DFT results

Compound  Symmetry  System  Functional  Remark  Result
BaAg2Sn2  I4/mmm  r²SCAN geometry  r²SCAN + SOC + Boltzmann transport with a constant relaxation time  the same calculation in r2SCAN missed its lab check on Hall coefficients for a constant mean free path  ordinary RH at 295 K (H ∥ a, low-field limit, negative if electron-like) 2.20 ×10⁻¹⁰ m³/C; RH (ordinary, B → 0, B ∥ c, T = 295 K, negative if electron-like) -0.278 ×10⁻¹⁰ m³/C; directional mean of the ordinary Hall coefficient for ωcτ ≪ 1 at 295 K (RH < 0 for electrons) 1.37 ×10⁻¹⁰ m³/C
LaMgSi2  I4_1/amd  r²SCAN geometry  HSE06 + Boltzmann transport with a constant relaxation time  the same calculation in r2SCAN missed its lab check on Hall coefficients for a constant mean free path; so anisotropic that a polycrystal's value can lie far from the mean  ordinary RH at 295 K (H ∥ a, low-field limit, negative if electron-like) -4.11 ×10⁻¹⁰ m³/C; RH (ordinary, B → 0, B ∥ c, T = 295 K, negative if electron-like) -5.13 ×10⁻¹⁰ m³/C; directional mean of the ordinary Hall coefficient for ωcτ ≪ 1 at 295 K (RH < 0 for electrons) -4.45 ×10⁻¹⁰ m³/C
CsCl-type MgRh  -  r²SCAN geometry  HSE06 + Boltzmann transport with a constant mean free path  the same calculation in r2SCAN missed its lab check  weak-field ordinary Hall coefficient at 295 K 0.961 ×10⁻¹⁰ m³/C
TiRuGe  Ima2  r2SCAN cell and atomic positions, with b > a > c  PBEsol + Boltzmann transport with a constant mean free path  the same calculation in r2SCAN missed its lab check; so anisotropic that a polycrystal's value can lie far from the mean  ordinary RH at 295 K (H ∥ a, low-field limit, negative if electron-like) -4.41 ×10⁻¹⁰ m³/C; ordinary low-field Hall coefficient RH for B ∥ b at 295 K (negative for electrons) 10.0 ×10⁻¹⁰ m³/C; RH (ordinary, B → 0, B ∥ c, T = 295 K, negative if electron-like) -11.5 ×10⁻¹⁰ m³/C; directional mean of the ordinary Hall coefficient for ωcτ ≪ 1 at 295 K (RH < 0 for electrons) -1.96 ×10⁻¹⁰ m³/C